Computed values

Task: estimate the r2SCAN result for Al2SnO5 in Cmcm.
Answer: heat of formation -2.67 eV/atom

Q: What does r2SCAN give for monoclinic As2BaMoO8 in No. 12?
A: The heat of formation is -1.93 eV/atom.